Computed values

| Crystal | Symmetry | Functional | Largest atomic moment [μB] | Magnetisation [T] | Lead of parallel spins over the best other order [meV per magnetic atom] |
|---|---|---|---|---|---|
| FeMoO(PO4) | P4_122 | r²SCAN+U | 3.48 | 0.00 | -28 |
| calcite-type chromium orthoborate | - | DFT-HSE06 | 2.49 | 0.00 | -2 |